{"compound": "BeScAlTiO6", "space_group": "Pna21, #33", "system": "temperature: 300", "method": "HSE06", "lattice thermal conductivity along c at 300 K by the Boltzmann equation in HSE06 [W/(m K)]": 9.77}
{"compound": "CaGe5(P2Se6)3", "space_group": "Pc, #7", "method": "r2SCAN+rVV10", "bulk modulus [GPa]": 22}